{"formula": "alpha-Cr2Zr", "xc": "LAK", "bulk modulus B [GPa]": 82, "experimental value": "bulk modulus = 162 GPa (C15)"}